Calculated properties

Within r2SCAN meta-GGA, CsLaS₂ in R3̄m, #166 (-0.8% isotropic strain within the (112̄0) plane) is found to have a strain energy per atom of 1.100 meV atom⁻¹ and a mean in-plane stress σ∥ (positive = tensile) of -0.637 GPa.

BaFe₄O₇ in P6₃/m, #176 (+2.25% strain along [11̄00], no Poisson relaxation) was studied in rigid-ion Morse (force field) (remark: not the ground state), where its strain energy per atom equals 4.082 meV atom⁻¹ and its longitudinal stress in uniaxial tension (+) or compression (−) equals 4.427 GPa.

SrIr₂B₂ in Fddd, #70 (+4.5% isotropic strain within the (001) plane) was studied in PET-OMAD-S (machine-learned potential), where its strain energy per atom equals 42.64 meV atom⁻¹ and its mean in-plane stress σ∥ (positive = tensile) equals 9.994 GPa.

Within r2SCAN meta-GGA, BaCuZn₂ in Cmcm, #63 (+1% isotropic strain within the (100) plane) is found to have a strain energy per atom of 1.030 meV atom⁻¹ and a mean in-plane stress σ∥ (positive = tensile) of 0.822 GPa.

Within r2SCAN meta-GGA, TiNi₅Cu₂ in I4/mmm, #139 (+1.6% isotropic strain within the (001) plane) is found to have a strain energy per atom of 2.238 meV atom⁻¹ and a mean in-plane stress σ∥ (positive = tensile) of 2.229 GPa.

Mg5PdIn2 in I4/mmm (-1% biaxial strain in the (001) plane) was studied in mBEEF, where its strain energy per atom equals 1.321 meV atom⁻¹ and its mean in-plane stress σ∥ (positive = tensile) equals -0.954 GPa.

TaNbN2 in Imm2 (-3% biaxial strain in the (001) plane) was studied in DFT (PBEsol), where its strain energy per atom equals 55.01 meV atom⁻¹ and its mean in-plane stress σ∥ (positive = tensile) equals -28.67 GPa.

UNi₄Al in F4̄3m, #216 (ε_biax = +3% in the (001) plane, all other strains zero) was studied in MACE-MPA-0 (machine-learned potential), where its strain energy per atom equals 24.19 meV atom⁻¹ and its mean in-plane stress σ∥ (positive = tensile) equals 8.637 GPa.

α-UH₂O₄ (ε_biax = +3% in the (100) plane, all other strains zero) was studied in SevenNet-l3i5 (machine-learned potential), where its strain energy per atom equals 5.144 meV atom⁻¹ and its mean in-plane stress σ∥ (positive = tensile) equals 2.096 GPa.

Bi₂WO₆ in C2/m, #12 (-1% isotropic strain within the (100) plane) was studied in PET-OMAD-S (machine-learned potential), where its strain energy per atom equals 2.261 meV atom⁻¹ and its mean in-plane stress σ∥ (positive = tensile) equals -2.625 GPa.

SiSn in F-43m (-0.75% biaxial strain in the (111) plane) was studied in GFN1-xTB (tight binding), where its strain energy per atom equals 1.026 meV atom⁻¹ and its mean in-plane stress σ∥ (positive = tensile) equals -0.791 GPa.

Within PET-OMat-S (machine-learned potential), Mn₃Al₅ in Cmmm, #65 (-1.5% isotropic strain within the (001) plane) is found to have a strain energy per atom of 3.737 meV atom⁻¹ and a mean in-plane stress σ∥ (positive = tensile) of -2.948 GPa.

Within PET-OMat-S (machine-learned potential), In3Ga4AlAs8 in Pm (+2% biaxial strain in the (010) plane, other dimensions held) is found to have a strain energy per atom of 8.241 meV atom⁻¹ and a mean in-plane stress σ∥ (positive = tensile) of 2.428 GPa.

Within r2SCAN meta-GGA, Na2CO3 in P63/mmc (-1% biaxial strain in the (0001) plane) is found to have a strain energy per atom of 1.062 meV atom⁻¹ and a mean in-plane stress σ∥ (positive = tensile) of -1.429 GPa.

InGa6P4Sb3 in Cm (+1.5% uniaxial strain along [010]) was studied in WC, where its strain energy per atom equals 1.482 meV atom⁻¹ and its longitudinal stress in uniaxial tension (+) or compression (−) equals 1.386 GPa.

Mg2Fe2Ge2N in C2/m (+1.5% biaxial strain in the (010) plane) was studied in PET-MAD-S 1.6 (machine-learned potential), where its strain energy per atom equals 2.431 meV atom⁻¹ and its mean in-plane stress σ∥ (positive = tensile) equals 1.898 GPa.

In₃B₂As₅ in Imm2, #44 (+3% isotropic strain within the (100) plane) was studied in GAM, where its strain energy per atom equals 17.65 meV atom⁻¹ and its mean in-plane stress σ∥ (positive = tensile) equals 3.947 GPa.

AgIn₂F₇ in R3̄m, #166 (ε_[0001] = -1.5%, uniaxial) was studied in DFT (PBEsol), where its strain energy per atom equals 1.087 meV atom⁻¹ and its longitudinal stress in uniaxial tension (+) or compression (−) equals -1.677 GPa.

Within DFT (PBEsol), BeCdZnSe₃ in Imm2, #44 (ε_[010] = -3.6%, uniaxial) is found to have a strain energy per atom of 7.376 meV atom⁻¹ and a longitudinal stress in uniaxial tension (+) or compression (−) of -2.943 GPa.

Within PET-OMat-S (machine-learned potential), BeHg₄Se₅ in I4̄, #82 (ε_biax = +1.6% in the (100) plane, all other strains zero) is found to have a strain energy per atom of 4.401 meV atom⁻¹ and a mean in-plane stress σ∥ (positive = tensile) of 1.547 GPa.

L12 PdCu₃ (ε_[110] = -1.5%, uniaxial) was studied in EAM (force field), where its strain energy per atom equals 0.855 meV atom⁻¹ and its longitudinal stress in uniaxial tension (+) or compression (−) equals -1.544 GPa.

NaBaHgBi in F-43m (+1.5% biaxial strain in the (111) plane) was studied in PET-OMAD-S (machine-learned potential), where its strain energy per atom equals 2.007 meV atom⁻¹ and its mean in-plane stress σ∥ (positive = tensile) equals 0.650 GPa.

Within MEAM (force field), Fe₅Co₄Ni in P4/m, #83 ([100]–[001] shear strain: +3%) is found to have a strain energy per atom of 5.000 meV atom⁻¹ and a shear component of the stress tensor of 4.591 GPa.

Nb₃In in Pm3̄n, #223 (-1% isotropic strain within the (001) plane) was studied in PET-OMAD-S (machine-learned potential), where its strain energy per atom equals 2.385 meV atom⁻¹ and its mean in-plane stress σ∥ (positive = tensile) equals -2.165 GPa.